Computed values

## Ni3Cu2Ga (space group Cmmm, no. 65), (100) surface, 5.5 Å thick film
PBEsol results
computed band gap: 0.00 eV

## ScInS3 (space group P2_1/m, no. 11), freestanding sheet, number of layers: 1
r²SCAN+rVV10 results
electron affinity: 4.61 eV

## ZrSnS4 (space group Cm, no. 8), freestanding sheet, number of layers: 2
LDA results
ionization potential: 6.71 eV

## Zr4CoPd (space group P4/mcc)
SG4 results
density of states within about 0.4 eV of the Fermi level: 1.182 states/eV per atom

## Sr4TiCoO8 (space group Cmmm, no. 65), neutral interstitial O (O_i), 28-atom host supercell
r2SCAN results
remark: doubtful
net spin moment of the cell: 2 μB

## Sc4NiCu2Ga (space group R-3m, no. 166), neutral Ga monovacancy (VGa), 32-atom supercell, referenced to the pure elements
BEEF-vdW results
remark: doubtful: it includes the strain energy of another functional's geometry
formation energy: 1.93 eV

## α-Cr5Al8 (space group R3m, no. 160), Ga atom occupying an Al lattice site (GaAl) (next to 9 Al and 3 Cr), 1 in every 16 substituted
PBEsol+DMFT results
largest lasting moment of a d shell in the paramagnet: 1.030 μB
largest instantaneous moment of a d shell: 2.257 μB

## Cu2ZnSiS2Se2 (space group C2, no. 5), Ni atom occupying a Cu lattice site (NiCu), 1 in every 8 substituted
HSE06 results
computed gap between filled and empty levels: 1.790 eV
net spin moment of the cell: 1 μB
largest spin moment on one atom: 0.905 μB

## CaMgS2 (space group Cmcm, no. 63)
PET-OMat-S (machine-learned potential) results
remark: without LO-TO splitting
highest zone-center phonon: 370 cm-1

## Ca2Ir2GaAl (space group C2/c, no. 15), Au atom occupying an Ir lattice site (AuIr), 1 in every 8 substituted
r2SCAN results
lattice constant a: 8.380 Å
lattice constant b: 13.98 Å
lattice constant c: 5.938 Å
mean distance from the doped site to its 4 nearest neighbours: 2.674 Å
change in volume per atom: 1.490 %

## MgHgTe2 (space group Pmn21), (100) surface, 9.2 Å film
r2SCAN results
surface energy: 0.26 J/m2

## RuAgBi2O6 (space group R3, no. 146), neutral F at an interstitial site (F_i), 30-atom supercell, referenced to the pure elements
PBEsol results
remark: doubtful
formation energy: -1.58 eV